First-principles data

Compound	Symmetry	System	Functional	Remark	Result
AsPd4Sn3Sr2	P-4m2, No. 115	-	HSE06	-	DOS near EF (about ±0.4 eV) 0.417 states/eV per atom
SrN (strontium mononitride)	C2/m, No. 12	(001) slab, 19.9 Å film	PBEsol	-	electron work function 1.74 eV
MgGa2SnN4	Pm	neutral Ga vacancy (site 2 of 2), 32-atom cell	r2SCAN	-	mean outward relaxation of the nearest neighbours around the defect 0.305 Å; largest displacement magnitude among host-lattice atoms 0.371 Å
Al2La3	P4/mbm, No. 127	Ca_La (6-fold site), 1 in 18	r2SCAN	-	energy of substitution 0.39 eV
LuAu3	Pmmn	(100) surface, 7.4 Å film	r2SCAN+rVV10	doubtful	DOS near EF (about ±0.2 eV) 0.358 states/eV per atom
(311)-oriented L12 Ir3V surface	-	5.7 Å film	HSE06	-	DOS near EF (about ±0.2 eV) 0.776 states/eV per atom
(100)-oriented CoPtZr4 surface	I422, No. 97	9.7 Å film	r2SCAN+rVV10	-	electron work function 2.92 eV
Mo5Nb4	P-3m1, No. 164	V_Mo (q = 0) (next to 8 Nb), 36-atom cell	r2SCAN	-	mean outward relaxation of the nearest neighbours around the defect -0.051 Å; largest displacement magnitude among host-lattice atoms 0.066 Å
GeMnPr	P4/nmm, No. 129	-	PBEsol	-	DOS near EF (about ±0.2 eV) 2.359 states/eV per atom; spin polarization around the Fermi energy 63.60 %; maximum atom-resolved spin moment 2.014 μB
V9Ir	C2/m	(010) surface, 4.2 Å film	HSE06	-	electron work function 4.73 eV
Co3FeNi3Pt	R-3m, No. 166	Mn_Fe, 1 in 4	HSE06	doubtful: it includes the strain energy of another functional's geometry	energy of substitution -0.07 eV
(001)-oriented Ru2Ta surface	I41/amd, No. 141	18.0 Å film	r2SCAN+SOC	doubtful: it includes the strain energy of another functional's geometry	specific surface energy 2.89 J/m2